DFT results

B2GP-PLYP-D3(BJ)//ωB97X-D3(BJ) predicts that gaseous TiCp(OH) (name: (cyclopentadienyl)(hydroxo)titanium) (remark: the singlet is spin-contaminated, so the true gap is probably about twice this) has a singlet–triplet electronic energy gap (E_S − E_T) of 0.35 eV.

ωB97M-V//ωB97X-D3(BJ) predicts that gaseous ZrCp(OH) (name: (cyclopentadienyl)(hydroxo)zirconium) (remark: the singlet is spin-contaminated, so the true gap is probably about twice this) has a singlet–triplet electronic energy gap (E_S − E_T) of 0.09 eV.

B2GP-PLYP-D3(BJ)//ωB97X-D3(BJ) gives gaseous PdOF⁻ (triplet, anion of: fluorooxopalladium) (remark: the singlet is spin-contaminated, so the true gap is probably about twice this) a singlet–triplet electronic energy gap (E_S − E_T) of 0.31 eV.

B2GP-PLYP-D3(BJ)//ωB97X-D3(BJ) predicts that gaseous Ru(tBu-dad) (name: (1,4-di-tert-butyl-1,4-diazabutadiene)ruthenium) (remark: the singlet is spin-contaminated, so the true gap may differ much; a ground state's spin is unsure) has a singlet–triplet electronic energy gap (E_S − E_T) of 0.14 eV.

r2SCAN-D4//ωB97X-D3(BJ) predicts that gaseous NbF2⁺ (triplet, cation of: niobium difluoride) (remark: the singlet is spin-contaminated, so the true gap is probably about twice this) has a singlet–triplet electronic energy gap (E_S − E_T) of 0.09 eV.

ωB97M-V//ωB97X-D3(BJ) gives gaseous MoBr(CO)2⁻ (triplet, anion of: bromodicarbonylmolybdenum) (remark: the singlet is spin-contaminated, so the true gap may differ much) a singlet–triplet electronic energy gap (E_S − E_T) of 0.18 eV.

PBE0-D3(BJ)//ωB97X-D3(BJ) gives gaseous Ru(EtCp)⁻ (triplet, anion of: (ethylcyclopentadienyl)ruthenium) (remark: the singlet is spin-contaminated, so the true gap is probably about twice this; a ground state's spin is unsure) a singlet–triplet electronic energy gap (E_S − E_T) of 0.23 eV.

r2SCAN-D4//ωB97X-D3(BJ) gives gaseous FeH(CO)3⁻ (triplet, anion of: tricarbonylhydridoiron) (remark: the singlet is spin-contaminated, so the true gap may differ much; a ground state's spin is unsure) a singlet–triplet electronic energy gap (E_S − E_T) of 0.09 eV.

B2GP-PLYP-D3(BJ)//ωB97X-D3(BJ) gives gaseous TiHCl (name: chlorohydridotitanium) (remark: the singlet is spin-contaminated, so the true gap is probably about twice this) a singlet–triplet electronic energy gap (E_S − E_T) of 0.43 eV.

ωB97M-V//ωB97X-D3(BJ) gives gaseous ReF4⁺ (triplet, cation of: rhenium tetrafluoride) (remark: the singlet is spin-contaminated, so the true gap is probably about twice this) a singlet–triplet electronic energy gap (E_S − E_T) of 0.32 eV.

r2SCAN-D4//ωB97X-D3(BJ) predicts that gaseous NbCl2⁻ (triplet, anion of: niobium dichloride) (remark: the singlet is spin-contaminated, so the true gap is probably about twice this; a ground state's spin is unsure) has a singlet–triplet electronic energy gap (E_S − E_T) of -0.03 eV.

r2SCAN-D4//ωB97X-D3(BJ) predicts that gaseous W(O)H⁺ (triplet, cation of: hydridooxotungsten) (remark: the singlet is spin-contaminated, so the true gap is probably about twice this) has a singlet–triplet electronic energy gap (E_S − E_T) of 0.26 eV.

B2GP-PLYP-D3(BJ)//ωB97X-D3(BJ) gives gaseous MoO2Br⁻ (triplet, anion of: bromodioxomolybdenum) (remark: the singlet is spin-contaminated, so the true gap may differ much; a ground state's spin is unsure) a singlet–triplet electronic energy gap (E_S − E_T) of 0.10 eV.

ωB97M-V//ωB97X-D3(BJ) predicts that gaseous MoCp(NO) (name: (cyclopentadienyl)(nitrosyl)molybdenum) (remark: a ground state's spin is unsure; spin-contaminated) has a singlet–triplet electronic energy gap (E_S − E_T) of 0.12 eV and a quintet-state electronic energy with respect to the triplet state of 0.33 eV.

r2SCAN-D4//ωB97X-D3(BJ) gives gaseous Ni(allyl)⁻ (triplet, anion of: (allyl)nickel) (remark: the singlet is spin-contaminated, so the true gap is probably about twice this) a singlet–triplet electronic energy gap (E_S − E_T) of 0.22 eV.

r2SCAN-D4//ωB97X-D3(BJ) gives gaseous ZrCp⁻ (triplet, anion of: (cyclopentadienyl)zirconium) (remark: the singlet is spin-contaminated, so the true gap is probably about twice this) a singlet–triplet electronic energy gap (E_S − E_T) of 0.28 eV.